Computed values

We ran r2SCAN+rVV10 and r2SCAN on HgIn₄P₄S (R3m) and found that its frequency of the most intense IR-active phonon is 304 1/cm, its IR intensity of the most intense mode is 1537 km/mol, its sum of IR intensities is 3974 km/mol and its highest polar longitudinal optical phonon frequency is 342 1/cm.
We ran r2SCAN on GaTaO₄ (gallium tantalate) (Pnc2) and found that its frequency of the most intense IR-active phonon is 268 1/cm, its IR intensity of the most intense mode is 984 km/mol, its sum of IR intensities is 6955 km/mol and its highest polar longitudinal optical phonon frequency is 827 1/cm.
When Mg7Al22O40 (Cm) is calculated with r2SCAN, the frequency of the most intense IR-active phonon is 472 1/cm, the IR intensity of the most intense mode is 3924 km/mol, the sum of IR intensities is 50148 km/mol and the highest polar longitudinal optical phonon frequency is 924 1/cm.
When ZnScInSe3 (Cmcm) is calculated with r2SCAN+rVV10 and r2SCAN, the frequency of the most intense IR-active phonon is 169 1/cm, the IR intensity of the most intense mode is 730 km/mol, the sum of IR intensities is 2242 km/mol and the highest polar longitudinal optical phonon frequency is 285 1/cm.
When Li₂CuO₂ (lithium cuprate) (C2/m) is calculated with r2SCAN and HSE06, the frequency of the most intense IR-active phonon is 476 1/cm, the IR intensity of the most intense mode is 856 km/mol, the sum of IR intensities is 2357 km/mol and the highest polar longitudinal optical phonon frequency is 719 1/cm.
We ran r2SCAN on Rb2NaErF6 (Fm-3m) and found that its frequency of the most intense IR-active phonon is 416 1/cm, its IR intensity of the most intense mode is 855 km/mol, its sum of IR intensities is 1743 km/mol and its highest polar longitudinal optical phonon frequency is 475 1/cm.
We ran r2SCAN+U+rVV10 and HSE06 on CrH₂P₃O₁₀·2H₂O (P2/c) and found that its frequency of the most intense IR-active phonon is 2305 1/cm, its IR intensity of the most intense mode is 4745 km/mol, its sum of IR intensities is 24525 km/mol and its highest polar longitudinal optical phonon frequency is 3754 1/cm.
When C₅H₉LuN₂O₈ (C222₁) is calculated with r2SCAN+rVV10 and r2SCAN, the frequency of the most intense IR-active phonon is 3456 1/cm, the IR intensity of the most intense mode is 1668 km/mol, the sum of IR intensities is 14519 km/mol and the highest polar longitudinal optical phonon frequency is 3476 1/cm.
When ZrP₂S₇ (Fddd) is calculated with r2SCAN+rVV10 and r2SCAN, the frequency of the most intense IR-active phonon is 484 1/cm, the IR intensity of the most intense mode is 704 km/mol, the sum of IR intensities is 3379 km/mol and the highest polar longitudinal optical phonon frequency is 640 1/cm.
We ran r2SCAN on MoSi2-type OsAl₂ and found that its frequency of the most intense IR-active phonon is 257 1/cm, its IR intensity of the most intense mode is 1779 km/mol, its sum of IR intensities is 2403 km/mol and its highest polar longitudinal optical phonon frequency is 371 1/cm.
When CaB₆O₁₀ (calcium hexaborate) (P2₁/c) is calculated with r2SCAN, the frequency of the most intense IR-active phonon is 1357 1/cm, the IR intensity of the most intense mode is 1979 km/mol, the sum of IR intensities is 15721 km/mol and the highest polar longitudinal optical phonon frequency is 1520 1/cm.
We ran r2SCAN and HSE06 on KMn(SeO₄)₂ (P1̄) and found that its frequency of the most intense IR-active phonon is 749 1/cm, its IR intensity of the most intense mode is 2131 km/mol, its sum of IR intensities is 6878 km/mol and its highest polar longitudinal optical phonon frequency is 975 1/cm.
We ran r2SCAN+rVV10 and PBEsol+U on BiMnSe2Br (Pnma) and found that its frequency of the most intense IR-active phonon is 118 1/cm, its IR intensity of the most intense mode is 395 km/mol, its sum of IR intensities is 1443 km/mol and its highest polar longitudinal optical phonon frequency is 228 1/cm.
When iridarsenite (iridium diarsenide) is calculated with r2SCAN, the frequency of the most intense IR-active phonon is 219 1/cm, the IR intensity of the most intense mode is 332 km/mol, the sum of IR intensities is 922 km/mol and the highest polar longitudinal optical phonon frequency is 304 1/cm.
When LaI₃ (lanthanum iodide) (Cmcm) is calculated with r2SCAN+rVV10 and r2SCAN, the frequency of the most intense IR-active phonon is 110 1/cm, the IR intensity of the most intense mode is 214 km/mol, the sum of IR intensities is 442 km/mol and the highest polar longitudinal optical phonon frequency is 160 1/cm.
We ran r2SCAN+U and HSE06 on La₂ZnCoO₆ (R3̄) and found that its frequency of the most intense IR-active phonon is 591 1/cm, its IR intensity of the most intense mode is 1866 km/mol, its sum of IR intensities is 8821 km/mol and its highest polar longitudinal optical phonon frequency is 681 1/cm.